DFT results

B₃NP₂ [Imm2], neutral interstitial O atom, 30 atoms per supercell
functional: LAK
theoretical widest gap in the density of states around EF: 1.098 eV
theoretical HOMO-LUMO gap: 1.098 eV

Fe₃Ni [Fm-3m]
functional: r2SCAN
magnetic moment per atom: 2.3 Bohr magnetons per atom

Cr3Si-type V₃Au, Ni dopant on an Au site, substitution level 1/8
functional: PBEsol
remark: doubtful
net magnetic moment of the simulation cell (spin only): 3.248 Bohr magnetons

HfZrFe₄ [P-6m2]
functional: r2SCAN+rVV10
density of states within about 0.4 eV of the Fermi energy: 0.519 states/eV per atom
spin polarization around the Fermi energy: -1.48 %
largest atomic spin magnetic moment: 2.417 Bohr magnetons

Mo₄SSe₇ [P3m1], neutral Mo self-interstitial, 36 atoms per supercell
functional: r2SCAN+rVV10
remark: doubtful: the moment doesn't fit the electron count, so bands are partly filled on this k-mesh
net magnetic moment of the simulation cell (spin only): 5.624 Bohr magnetons
largest atomic spin magnetic moment: 2.884 Bohr magnetons

TaNbB₂(0 1 0) [Amm2], thickness t = 4.9 Å
functional: PBEsol
workfunction: 4.1 eV

Ta₈BC₃ [P422]
functional: r2SCAN
density of states within about 0.4 eV of the Fermi energy: 0.408 states/eV per atom
energy of mixing ΔE_mix (reference states: Ta₂B and Ta₂C, both in space group I4/mcm): -2.642 meV atom⁻¹

CuInSeS(0 1 0) [Cc], thickness t = 4.0 Å
functional: r2SCAN
surface energy per unit area: 0.4 J m-2

ZrTiSi₄(0 1 0) [Amm2], thickness t = 9.0 Å
functional: r2SCAN
density of states within about 0.2 eV of the Fermi energy: 0.482 states/eV per atom

vacancy-ordered double perovskite Rb₂SnCl₆(1 1 1) [Fm-3m], thickness t = 17.5 Å
functional: PBE
remark: doubtful: it includes the strain energy of another functional's geometry
surface energy per unit area: 0.0 J m-2

In₃AlP₃As [R3m], neutral missing Al atom, 32-atom supercell, referenced to the pure elements
functional: MACE-MPA-0 (machine-learned potential)
formation enthalpy: 3.3 eV

monoclinic HfO₂(0 0 1), thickness t = 5.2 Å
functional: PBEsol
surface energy per unit area: 1.5 J m-2

full-Heusler Ni₂MnSn(1 1 0), thickness t = 8.4 Å
functional: PBEsol
surface energy per unit area: 1.5 J m-2

ZrSiC₂ [P6₃mc]
functional: MACE-MPA-0 (machine-learned potential)
elastic stiffness coefficient c44: 23.22 GPa

InAlO₃(11-20) [R3m], thickness t = 11.5 Å
functional: r2SCAN
ionization potential (IP): 6.7 eV

HfSnS₄ [C2/m], 2D sheet, number of layers: 2
functional: LDA
remark: doubtful: the k-points may have missed a band edge, or a crossing of bands
E_vac − E_CBM: 6.6 eV

ScInN2, (11-20) film, about 8 Å thick ({110} on the underlying cubic axes), with P for the outermost N
functional: rev-vdW-DF2
remark: doubtful: this method may have relaxed the cell to another structure than the given one
workfunction: 4.8 eV

B32 LiCd
functional: PBE
density of states within about 0.4 eV of the Fermi energy: 0.323 states/eV per atom

antifluorite Mg2Sn [Fm-3m]
functional: PBEsol
a: 6.742 Å
mass per unit volume: 3.627 g/cm3
average distance from each atom to its closest neighbor: 2.919 Å
shortest interatomic distance: 2.919 Å
experiment: a = 6.765 Å (300 K), density 3.6 g/cm³ (300 K)

CuSnO₂ [P4mm], 2D sheet, number of layers: 2
functional: rev-vdW-DF2
remark: doubtful
density of states within about 0.2 eV of the Fermi energy: 0.276 states/eV per atom

tetragonal PtS(1 0 1), thickness t = 18.1 Å
functional: r2SCAN
ionization potential (IP): 5.6 eV

Hg2SSe [Cm], (010) surface, 6.4 Å film
functional: PBE
ionization potential (IP): 5.6 eV

alpha-PbF₂(0 1 0) [Pnma], thickness t = 3.9 Å
functional: LDA
remark: doubtful: it includes the strain energy of another functional's geometry
surface energy per unit area: 0.3 J m-2

SrZn₂Sb₂ [P-3m1], neutral missing Sr atom, 30-atom supercell, referenced to the pure elements
functional: PBEsol
formation enthalpy: 3.3 eV

MnTe₂ [Pa-3]
functional: PBE
magnetic moment per atom: 0.4 Bohr magnetons per atom

MgHgZn₂S₄ [Pm]
functional: GLLB-SC
theoretical E_gap: 2.4 eV

In₄Al₂Ga₂S₃Se₅ [Pm]
functional: PET-OMAD-S+D3(BJ) (machine-learned potential)
B0: 36 GPa

PtZnAl₄(1 0 0) [I422], thickness t = 9.2 Å
functional: LDA
remark: doubtful
density of states within about 0.2 eV of the Fermi energy: 0.407 states/eV per atom

Mo₃Se₅S, 2D sheet
functional: WC
remark: doubtful
E_vac − E_CBM: 4.1 eV

WMoSi₄(0 1 0) [Cmmm], thickness t = 3.9 Å
functional: PBE
workfunction: 4.5 eV

WMo₃S₈ [Pmm2], neutral Mo self-interstitial, 24-atom supercell, referenced to the pure elements
functional: PET-OMat-S (machine-learned potential)
remark: doubtful: it includes the strain energy of another functional's geometry
formation enthalpy: 1.7 eV

TiMoCu₂(1 0 0) [Pmn2₁], thickness t = 6.6 Å
functional: PBE
density of states within about 0.2 eV of the Fermi energy: 0.925 states/eV per atom